crystal & space group & functional & remark & E$_{f}$ [eV per atom] \\
\hline
SnTiSi$_{2}$O$_{8}$ & Cmmm, no. 65 & MACE-MPA-0 (machine-learned potential) & - & -2.5 \\
MnFe$_{2}$Ni$_{9}$ & Cmmm, no. 65 & vdW-DF-cx & doubtful: it includes the strain energy of another functional's geometry & -0.1 \\
KCoO2 & I-4 & DFT (PBE) & - & -1.2 \\
Rb4PtNiH4 & P4/mmm & DFT (PBEsol) & - & -0.1 \\